Computed values

The (10-12) surface of NiAs2O6 [P-31m] (ending in O over As) was studied in r2SCAN+U, where its moment within spheres of topmost atoms (Ni) equals 1.69 μB.
a (110)-oriented tetragonal AgBSe2 surface [I-42d, no. 122] (Se termination above AgB, from the bulk band edges) was studied in r2SCAN, where its electron affinity equals 3.24 eV.
a (0001)-oriented rhombohedral tribarium diarsenate surface [R-3m, no. 166] (Ba termination above 3 O) was studied in r2SCAN, where its outer atoms move out from slab middle (Ba) equals -0.15 Å.
Within r2SCAN with HSE06 band edges, a tin antisite on the potassium site (Sn_K) in triclinic potassium orthostannate [P-1, no. 2] (most favourable growth environment for this defect, position 2i, (x, y, z) = (0.22, 0.46, 0.12)) (remark: further charges may be stable) is found to have a formation energy with Fermi level in mid gap of 0.24 eV.
A tantalum antisite on the yttrium site (Ta_Y) in T-yttrium orthotantalate was studied in r2SCAN with HSE06 band edges (remark: further charges may be stable), where its emission width at 300 K (hole capture at charge +1) equals 0.62 eV.
Migration of the chromium interstitial in α-quartz silicon(IV) oxide [P3221, no. 154] (q = 0, unpaired electrons: 4) was studied in r2SCAN, where its migration barrier (along [0 0 1]) equals 0.98 eV and its upper bound on the migration barrier (in all three dimensions) equals 1.04 eV.
a (0001)-oriented hexagonal zirconium tin selenide Zr5Sn3Se surface [P63/mcm, no. 193] (a half-occupied layer of Zr2Se termination above Zr3Sn3) was studied in r2SCAN, where its surface energy equals 1.43 J/m2.
A neutral Ru vacancy in MgRuSn4 [I4/mcm] (Ru-rich) was studied in r2SCAN, where its unrelaxed formation energy equals 2.70 eV and its change of net moment equals 0.0 μB.
Within HSE06, Zr on Al's site next to Zr on Al's site in alpha-Al2O3 [R-3c] (remark: shallow levels aren't counted) is found to have a highest stable charge of 2 e and a lowest stable charge of -2 e.
Within r2SCAN+rVV10, the (001) surface of C7H8CuIN2O [P-1] (ending in H over H (out of CH), half a plane of C, C (out of CH), 2 H, C and H) is found to have a tensile surface stress averaged over directions of 0.1 N/m.
The (100) surface of SrLaO2(O2) [Cm] (ending in O over La) was studied in r2SCAN, where its work function equals 3.38 eV.
Within r2SCAN with HSE06 band edges, O vacancy in Bi10Mo3O24 [C2] (site 4c at 0.11 0.76 0.42) (remark: further charges may be stable) is found to have a transition level above valence band (+2/+1) of 2.77 eV, a transition level below conduction band (+2/+1) of 1.05 eV, a transition level above valence band (+1/0) of 2.91 eV, a transition level below conduction band (+1/0) of 0.91 eV, a transition level above valence band (0/-1) of 3.17 eV and a transition level below conduction band (0/-1) of 0.65 eV.
Indium on the zinc site (In_Zn) in tetragonal zinc carbodiimide [I-42d, no. 122] was studied in r2SCAN with HSE06 band edges, where its transition level above valence band (+1/-1) equals 2.95 eV and its transition level below conduction band (+1/-1) equals 1.95 eV.
a (01-1)-oriented triclinic potassium titanium chloride KTiCl3 surface [P1, no. 1] (K3Cl3 termination above Cl, from the bulk band edges) was studied in r2SCAN+U+rVV10, where its electron affinity equals 1.91 eV.
Within r2SCAN+rVV10, a neutral indium-site vacancy (V_In) in tetragonal silver zinc indium telluride AgZn2InTe4 [I-42m, no. 121] (at the In-rich extreme) is found to have a unrelaxed formation energy of 3.57 eV and a change of net moment of 1.2 μB.
Within HSE06, a (110)-oriented luzonite-type InGa3P4 surface (InGaP2 termination above P, from the bulk band edges) is found to have an ionization potential of 5.57 eV.